[r²SCAN] orthorhombic Eu₂CeSi₄ in #71: mean interband ε2 from 800 to 2500 nm = 29
[r²SCAN] rhombohedral Pt₂Ba₃O₉ in #167: magnetic moment = 0.3 μB/atom
[r²SCAN] Y3RhPd2In2Sn in Amm2: permittivity at 633 nm (ε1) = 5.0, permittivity at 633 nm (ε2) = 17
[r²SCAN] monoclinic ZnPd₈Ti₂ in #12: states at the Fermi level per eV per atom of its element (Ti 3d) = 1.20, states at the Fermi level per eV per atom of its element (Pd 4d) = 0.26, states at the Fermi level per eV per atom of its element (Zn 3d) = 0.009
[r2SCAN+rVV10] monoclinic Y₂OI₃ in #12: gap slope with pressure = -56.4 meV/GPa, computed gap slope with log volume = 0.91 eV, computed least direct gap slope with log volume = 0.67 eV, hydrostatic bulk modulus = 16.2 GPa
[r²SCAN] monoclinic SnIn₃Pt₂Ca₂ in #8: interband ε2 (3 eV) = 13, interband ε2 (5 eV) = 6.0
[r²SCAN] tetragonal ZrScAs in #129: absorption of a small sphere in water (400 to 700 nm) = 15 μm²/μm³, absorption of a small sphere in water (700 to 1350 nm) = 6.5 μm²/μm³
[r²SCAN] hexagonal Rh₃EuB₂ in #191: reflectance (450 nm) = 42 %, reflectance (550 nm) = 50 %, reflectance (633 nm) = 54 %, reflectance (650 nm) = 54 %